Calculated properties

Within HSE06 ΔSCF on r2SCAN+rVV10 geometries, an N atom (bonded to 2 C and Zr; one of 2 alike) of intact adsorbed Zr(NMe2)4 on clean monoclinic ZrO₂(1̄11) surface (areal coverage of 0.75 per square nanometer) (remark: its lab check passed, but had no case like this; at best metastable, as a reacted form is lower) is found to have a BE(N 1s) relative to E_vac of the surface prior to adsorption (single-line experimental calibration) of 402.29 eV.

Within r2SCAN ΔSCF on r2SCAN+rVV10 geometries, an N atom (in C9H24HfN3; bonded to 2 C and Hf, and to Al of the surface; one of 2 alike) of reacted Hf(NEtMe)4 (split into C9H24HfN3 (on Al and N) and C3H8N (on Al)) on bare AlN(10-10) (coverage 0.59 per nm²) (remark: its lab check passed, but had no case like this; other products may be lower) is found to have a BE(N 1s) relative to E_vac of the surface prior to adsorption (single-line experimental calibration) of 403.54 eV, a XPS chemical shift of N 1s from the substrate component of 2.43 eV, an initial-state part of BE(N 1s) − BE(substrate N 1s) of 2.02 eV and a N 1s final-state shift vs. the substrate line of 0.41 eV.

Within HSE06 ΔSCF on r2SCAN+rVV10 geometries, a surface N atom (bonded to 2 H, and to O of the adsorbate; 1.2 Å above the adsorbate-free surface's top heavy atom) beside reacted atomic O (turned into H2NO (with NH2 from the slab, on Hf)) on aminated monoclinic HfO₂(001) with 3.8 × 10¹⁴ cm⁻² bridging NH₂ and 3.8 × 10¹⁴ cm⁻² bridging OH (areal coverage of 0.95 per square nanometer) (remark: its lab check passed, but had no case like this; the surface is metastable, as it has a lower form; other products may be lower) is found to have a BE(N 1s) relative to E_vac of the surface prior to adsorption (single-line experimental calibration) of 404.77 eV.

Within PBEsol ΔSCF on r2SCAN+rVV10 geometries, an N atom (in a molecule with no bond to the surface; bonded to 2 C and W; one of 2 alike) of intact adsorbed W(NtBu)2(NMe2)2 on β-Si3N4(0001) with 6.0 NH2 and 6.0 NH per nm² (coverage 0.67 per nm²) (remark: its lab check passed, but had no case like this) is found to have a BE(N 1s) relative to E_vac of the surface prior to adsorption (single-line experimental calibration) of 402.73 eV and a XPS chemical shift of N 1s from the substrate component of 2.18 eV.